[rev-vdW-DF2//r2SCAN+rVV10] clean tungsten (110) surface, reaction [C4H9S]* + Mo(PhEt)2 → [C4H9S]Mo(PhEt)* + PhEt (Mo(PhEt)2 = bis(ethylbenzene)molybdenum) at a full inhibitor layer of butanethiol (bound by BuSH → C4H9S* + ½ H2; 6.1 per nm²), less one molecule per cell,, 1.48 nm² supercell (remark: not checked against measurements; a structure isn't fully relaxed; from a constrained structure, not a true saddle; the reference layer relaxed to a lower form): ΔE‡ relative to the separated reactants = 5.23 eV
[optB88-vdW//r2SCAN+rVV10] clean a-HfO2 surface, reaction Ru(tmm)(CO)3 → Ru(tmm)(CO)2* + CO (Ru(tmm)(CO)3 = tricarbonyl(trimethylenemethane)ruthenium), 1.19 nm² supercell (remark: r2SCAN+rVV10 missed its lab check on barriers; one patch of a glass that a learned potential made): ΔE‡ relative to the separated reactants = 0.13 eV